{"formula": "amorphous Y2Si2O7", "case": "one Ne atom", "xc": "PBE0-D3(BJ) on r2SCAN+rVV10 geometries", "remark": "not checked against measurements; a learned potential made the glass", "solution energy at the most stable site (relative to the free gas, negative if bound, median of 5 cells) [eV]": 0.12}
{"formula": "hcp Co", "sg": "P63/mmc", "case": "Re migration by the vacancy mechanism, path: the lowest for long-range travel, on Co's site, paired with a vacancy of Co", "xc": "RPBE", "remark": "a rival form or path lies close; this method missed its lab check", "diffusion barrier at -1.5% volume change under isotropic (hydrostatic) strain [eV]": 0.867, "diffusion barrier at +1.5% volume change under isotropic (hydrostatic) strain [eV]": 0.786, "migration energy at -2% biaxial strain in the (001) plane [eV]": 0.879, "migration energy at +2% biaxial strain in the (001) plane [eV]": 0.753, "Em under [100] uniaxial stress at -1% strain (most favourable orientation) [eV]": 0.788, "Em under [100] uniaxial stress at +1% strain (most favourable orientation) [eV]": 0.792}
{"formula": "amorphous phase of In-Ga-Zn-O with 1:1:2 cation stoichiometry", "case": "Ga atom (bonded to 4 O; 1.55 Å from the defect) at an O vacancy (charge 0; the missing O was bonded to 2 In and 1 Ga; nearest metals Ga at 1.5 Å, In at 1.7 Å, In at 2.2 Å, Ga at 3.3 Å and Ga at 3.5 Å)", "xc": "DFT (r2SCAN)", "remark": "such values missed their lab check; a learned potential made the glass", "⁷¹Ga NMR quadrupolar coupling parameter C_Q [MHz]": 6.0, "EFG tensor asymmetry": 0.81}
{"formula": "(Mg, Nb) co-doped monoclinic HfO2 (P21/c) with 3.12% Mg and 6.25% Nb on the cation sites", "case": "fully relaxed Hf29Nb2MgO64 supercell, one special quasi-random structure", "xc": "DFT (r2SCAN)", "remark": "not checked against measurements", "min(apc, bpc, cpc) [Å]": 5.100, "middle pseudocubic lattice parameter [Å]": 5.168, "longest pseudocubic lattice constant [Å]": 5.289}
{"formula": "reaction AlI* → Al* + I* on Al/Cu-terminated θ-CuAl2(101)", "xc": "RPBE//rev-vdW-DF2", "remark": "this method puts whole depositions too far uphill", "reaction energy relative to isolated adsorbed species, without coadsorbate interactions [eV]": 0.01}
{"formula": "VSi2(0001) (C40) / TaN(111) (B1, Ta-terminated, 7 atomic planes) / VSi2(0001) (C40) stack", "case": "written from the bottom layer up, lattice-matched with 3:7:3 surface cells, strains up to 3.1%, close-packed rows misoriented by 18° at the lower interface and 18° at the upper", "xc": "DFT (r2SCAN)", "remark": "this method missed its lab check; an idealized interface", "work of adhesion between the lower VSi2 and the TaN [J/m²]": 4.68}
{"formula": "α-cristobalite SiO2(101) with 4.9 single silanols per nm²", "case": "C atom (in a molecule with no bond to the surface; bonded to 3 H and N; one of 4 alike) of intact adsorbed tetramethylethylenediamine, coverage 0.61 per nm²", "xc": "HSE06 ΔSCF on r2SCAN+rVV10 geometries", "remark": "not checked against measurements", "core-level C 1s binding-energy shift (relative to C bonded to 3 H and N in gaseous tmeda) [eV]": 0.64}
{"formula": "bare (001) surface of C54-TiSi2", "case": "Ti atom (bonded to 4 N, and to 2 Si of the surface) of intact adsorbed Ti(NMe2)4, θ = 0.64 nm⁻²", "xc": "PBEsol ΔSCF on r2SCAN+rVV10 geometries", "remark": "its lab check passed, but had no case like this; the thin slab distorts; the surface is metastable, as it has a lower form; partly dissociated, with a bond stretched by over 18%; less sure for a transition metal in a compound", "Ti 2p3/2 CLS relative to the substrate component [eV]": 1.58}